DFT results

r²SCAN+rVV10 predicts that free-standing 1T-HfS2 ML with NH in place of one S atom (remark: a lower bound, as the guest's own compounds aren't counted; not checked against measurements) has an E_f (q = 0), Hf-rich, μ_N from N2 gas and μ_H from H2 gas of -2.60 eV and an E_f (q = 0), S-rich, μ_N from N2 gas and μ_H from H2 gas of 0.01 eV. rev-vdW-DF2 predicts that Sb substitutional at the Mo site of freestanding single-layer 2H-MoTe2 (remark: a lower bound, as the guest's own compounds aren't counted; not checked against measurements) has a neutral defect formation energy under Mo-rich conditions, with μ_Sb referenced to solid Sb of 3.38 eV and a neutral defect formation energy under Te-rich conditions, with μ_Sb referenced to solid Sb of 2.85 eV. HSE06 hybrid DFT gives Ti on Zr's site in free-standing monolayer 1T-ZrSe2 (remark: a lower bound, as the guest's own compounds aren't counted; not checked against measurements) an E^f[D^0] at the Zr-rich limit, with hcp Ti as the Ti reservoir of 0.98 eV and an E^f[D^0] at the Se-rich limit, with hcp Ti as the Ti reservoir of -3.73 eV. HSE06 hybrid DFT gives Nb substitutional at the S site of freestanding single-layer 2H-WS2 (remark: a lower bound, as the guest's own compounds aren't counted; not checked against measurements) a formation energy of the neutral defect, W-rich, relative to body-centred cubic Nb of 3.05 eV and a formation energy of the neutral defect, S-rich, relative to body-centred cubic Nb of 4.42 eV.